Computed values

With DFT-PBEsol, we obtain for Sc2CoNiO6 [P4mm] a mass density of 4.789 g/cm3, a nearest-neighbor distance averaged over all atoms of 1.892 angstrom, a unit-cell edge length a of 3.515 angstrom, a length of lattice vector c of 8.518 angstrom and a mean radius of the first coordination shell around the scandium site of 2.278 angstrom. Calculations on cubic K2SiF6 [Fm-3m] (-0.8% uniaxial strain along [001]) with DFT-PBE yield a mass density of 2.604 g/cm3, a nearest-neighbor distance averaged over all atoms of 1.990 angstrom, a minimum first-shell distance around Si of 1.719 angstrom, a d_max from Si to its first coordination shell of 1.721 angstrom and an average Poisson strain of 0.247 %. In experiments on unstrained K2SiF6 (hieratite, Fm-3m), the density is 2.665 g/cm³ (synthetic). Calculations on InAlSb2 [R3m] with DFT-PBEsol yield a mass density of 5.018 g/cm3, a nearest-neighbor distance averaged over all atoms of 2.707 angstrom, a unit-cell edge length a of 4.484 angstrom, a length of lattice vector c of 21.97 angstrom and a d_min(In–any atom) of 2.783 angstrom. Calculations on In2AlGaSe6 [R3] with DFT-PBE yield a mass density of 5.512 g/cm3, a nearest-neighbor distance averaged over all atoms of 2.583 angstrom, a unit-cell edge length a of 6.775 angstrom, a length of lattice vector c of 18.19 angstrom and a mean bond length between the Se site and its 4 nearest neighbours of 2.717 angstrom. With DFT-PBEsol, we obtain for LaLuO3 [P3m1] a mass density of 8.522 g/cm3, a nearest-neighbor distance averaged over all atoms of 2.255 angstrom, a unit-cell edge length a of 3.729 angstrom, a length of lattice vector c of 5.855 angstrom and a mean bond length between the Lu site and its 4 nearest neighbours of 2.166 angstrom. Calculations on Pb6S3SeTe2 [P3m1] with DFT-PBEsol yield a mass density of 6.527 g/cm3, a nearest-neighbor distance averaged over all atoms of 2.929 angstrom, a unit-cell edge length a of 5.202 angstrom, a length of lattice vector c of 18.17 angstrom and a mean bond length between the Pb site and its 4 nearest neighbours of 2.985 angstrom. With rev-vdW-DF2, we obtain for WMo2O6 [P3m1] a mass density of 7.612 g/cm3, a nearest-neighbor distance averaged over all atoms of 2.041 angstrom, a unit-cell edge length a of 2.823 angstrom, a length of lattice vector c of 14.92 angstrom and a mean bond length between the O site and its 3 nearest neighbours of 2.041 angstrom. With DFT-PBEsol, we obtain for face-centered cubic Ag a mass density of 10.77 g/cm3, a nearest-neighbor distance averaged over all atoms of 2.866 angstrom, a unit-cell edge length a of 4.053 angstrom and a mean bond length between the Ag site and its 12 nearest neighbours of 2.866 angstrom. As measured, Ag (Fm-3m) has a density of 10.5 g/cm³ (pure) and a = 4.085 Å (fcc).